Calculated properties

Crystal & System & Theory & Remark & Thermochemical threshold at 0 K [eV] \\
\hline
gas-phase ion-pair formation e⁻ + BMeBr2 → BBr2⁺ + CH3⁻ + e⁻ & - & PBE0-D3(BJ)//ωB97X-D3(BJ) & not checked against measurements & 11.65 \\
appearance of I⁺ from gas-phase HI under electron impact (co-products: H + 2 e⁻) & - & ωB97M-V//ωB97X-D3(BJ) & not checked against measurements & 13.25 \\
gas-phase dissociative electron attachment e⁻ + IrCp(PF3) → IrCp⁻ + PF3 & - & ωB97M-V//ωB97X-D3(BJ) & not checked against measurements; a ground state's spin is unsure & 1.67 \\
gas-phase dissociative ionization e⁻ + AlH(OMe)2 → Al(OMe)2 + H⁺ + 2 e⁻ & - & B2GP-PLYP-D3(BJ)//ωB97X-D3(BJ) & not checked against measurements & 17.16 \\
the gas-phase dissociative electron attachment e⁻ + BOF2 → BOF + F⁻ & - & ωB97M-V//ωB97X-D3(BJ) & not checked against measurements & -0.19 \\
dissociative electron attachment to gas-phase CF$_{3}$NO yielding O⁻ and CF$_{3}$N & parent molecule: trifluoronitrosomethane & PBE0-D3(BJ)//ωB97X-D3(BJ) & not checked against measurements & 3.49 \\
SnF$_{3}$ + Br⁺ + 2e⁻ channel in the electron ionization of gas-phase SnF$_{3}$Br & - & B2GP-PLYP-D3(BJ)//ωB97X-D3(BJ) & not checked against measurements & 14.71 \\
gas-phase ion-pair formation e⁻ + Zn(iPr) → Zn⁺ + iPr⁻ + e⁻ & - & CCSD(T)//ωB97X-D3(BJ) & not checked against measurements & 10.03 \\
electron-impact fragmentation of NiF$_{2}$ gas into the cation NiF⁺ and the atomic anion F⁻ & - & PBE0-D3(BJ)//ωB97X-D3(BJ) & not checked against measurements & 10.97 \\
gas-phase CO⁺ formation via e⁻ + Ru(CO)$_{2}$ → Ru(CO) + CO⁺ + 2e⁻ & - & PBE0-D3(BJ)//ωB97X-D3(BJ) & not checked against measurements & 15.83 \\
gas-phase electron-impact dissociative ionization e + RuBr$_{2}$(CO)$_{3}$ → RuBr$_{2}$(CO)$_{2}$⁺ + CO + 2e & - & B2GP-PLYP-D3(BJ)//ωB97X-D3(BJ) & not checked against measurements; a ground state's spin is unsure & 10.40 \\
gas-phase dissociative ionization e⁻ + B(vinyl)2 → B(vinyl) + C2H3⁺ + 2 e⁻ & - & PBE0-D3(BJ)//ωB97X-D3(BJ) & not checked against measurements & 13.12 \\
electron-impact fragmentation of NI$_{3}$ gas into the cation NI$_{2}$⁺ and the atomic anion I⁻ & - & PBE0-D3(BJ)//ωB97X-D3(BJ) & not checked against measurements; a ground state's spin is unsure & 6.75 \\
the gas-phase dissociative electron attachment e⁻ + CH3CF=CH2 → CH3CCH2 + F⁻ & parent molecule: 2-fluoropropene & B2GP-PLYP-D3(BJ)//ωB97X-D3(BJ) & not checked against measurements & 1.91 \\
the gas-phase dissociative electron attachment e⁻ + SiCl(OEt) → Si(OEt)⁻ + Cl & - & ωB97M-V//ωB97X-D3(BJ) & not checked against measurements & 4.41 \\
gas-phase dissociative electron attachment e⁻ + ZnEt2(SMe2) → ZnEt(SMe2)⁻ (as loosely held pieces) + C2H5 & - & r2SCAN-D4//ωB97X-D3(BJ) & not checked against measurements & 1.93 \\
gas-phase dissociative ionization e⁻ + HfCl4(NMe3) → HfCl4⁺ + NMe3 + 2 e⁻ & - & B2GP-PLYP-D3(BJ)//ωB97X-D3(BJ) & not checked against measurements & 12.60 \\
SiHBrI⁺ + Cl + 2e⁻ channel in electron ionization of gaseous SiHClBrI & - & PBE0-D3(BJ)//ωB97X-D3(BJ) & not checked against measurements & 12.01 \\
gas-phase ion-pair formation e⁻ + nBu → C2H5⁻ + C2H4⁺ + e⁻ & parent molecule: butyl radical & B2GP-PLYP-D3(BJ)//ωB97X-D3(BJ) & not checked against measurements & 11.52 \\
the gas-phase dissociative ionization e⁻ + iPrNH2 → CH3CHNH2 + CH3⁺ + 2 e⁻ & parent molecule: isopropylamine & ωB97M-V//ωB97X-D3(BJ) & - & 13.21 \\
dissociative electron attachment to gas-phase CrF$_{3}$ yielding F⁻ and CrF$_{2}$ & - & CCSD(T)//ωB97X-D3(BJ) & not checked against measurements & 1.35 \\
dissociative electron capture by gaseous CF$_{2}$Br to give CF$_{2}$⁻ and atomic bromine & - & B2GP-PLYP-D3(BJ)//ωB97X-D3(BJ) & not checked against measurements & 1.19 \\
dissociative electron capture by gaseous RuH$_{2}$(CO)$_{2}$ to give RuH(CO)$_{2}$⁻ and atomic hydrogen & - & CCSD(T)//ωB97X-D3(BJ) & not checked against measurements & 1.04 \\
gas-phase dissociative ionization e⁻ + EtOH → OEt⁺ (rearranged) + H + 2 e⁻ & parent molecule: ethanol & CCSD(T)//ωB97X-D3(BJ) & - & 10.74 \\
dissociative electron capture by gaseous IrO$_{4}$ to give IrO$_{3}$⁻ and atomic oxygen & - & CCSD(T)//ωB97X-D3(BJ) & not checked against measurements; a large triples correction & -0.57 \\
gas-phase dissociative electron attachment e⁻ + 4-ClC6H4NH2 → C6H4Cl⁻ (SMILES Clc1cc[c]cc1) + NH2 & parent molecule: 4-chloroaniline & ωB97M-V//ωB97X-D3(BJ) & not checked against measurements & 3.04 \\
gas-phase ion-pair formation e⁻ + tBuOH → tBu⁺ + OH⁻ + e⁻ & parent molecule: tert-butanol & ωB97M-V//ωB97X-D3(BJ) & not checked against measurements & 8.94 \\
gas-phase dissociative electron attachment e⁻ + GeH3Me → GeH3 + CH3⁻ & - & PBE0-D3(BJ)//ωB97X-D3(BJ) & not checked against measurements & 3.32 \\
the gas-phase dissociative ionization e⁻ + SiH(NsBu2) → SiH + NsBu2⁺ (rearranged) + 2 e⁻ & - & r2SCAN-D4//ωB97X-D3(BJ) & not checked against measurements & 8.38 \\
gas-phase electron-impact dissociative ionization Pt(CO) + e⁻ → CO⁺ + Pt + 2e⁻ & - & PBE0-D3(BJ)//ωB97X-D3(BJ) & not checked against measurements; includes a large, rough spin-orbit shift; a ground state's spin is unsure & 16.94 \\
OsO$_{3}$ + F⁺ + 2e⁻ channel in the electron ionization of gas-phase OsO$_{3}$F & - & CCSD(T)//ωB97X-D3(BJ) & not checked against measurements; some of this molecule's thresholds have a large triples correction & 19.86 \\
reaction Si(CF$_{3}$)$_{2}$(g) + e⁻ → Si(CF$_{3}$)⁺(g, rearranged) + CF$_{3}$(g) + 2e⁻ & - & r2SCAN-D4//ωB97X-D3(BJ) & not checked against measurements & 9.49 \\